First-principles data

Formula & Space group & System & Functional & Calculated band gap [eV] & expt. \\
\hline
MgS$_{2}$ & Pa$\bar{3}$ & -1% (001) biaxial strain & DFT-r2SCAN & 2.8 & - \\
Ag$_{4}$SrBa$_{3}$Se$_{6}$ & Cm & -1% (100) biaxial strain & B3PW91 & 2.3 & - \\
Cu$_{2}$MgGeSe$_{4}$ & I$\bar{4}$2m & uniaxial strain ε = +1.5% along [001] & GW (G0W0@HSE06) & 1.2 & - \\
ZnAgF$_{3}$ fluoroperovskite & - & same cell size and shape as KZnF$_{3}$ & DD-RSH-CAM & 7.1 & - \\
TiRb$_{2}$Cl$_{6}$ & P$\bar{3}$m1 & - & DFT-PBEsol & 2.1 & - \\
GaInAlBAs$_{4}$ & Pm & at 3 gigapascals & DD-r2SCANH & 1.0 & - \\
CdMgRb$_{2}$As$_{2}$ & P$\bar{4}$m2 & - & DFT-PBEsol & 0.4 & - \\
NbSe2 & R-3m & - & DFT (LDA) & 0.0 & NbSe2 (P63/mmc): band gap = 0 eV (a metal, no gap) \\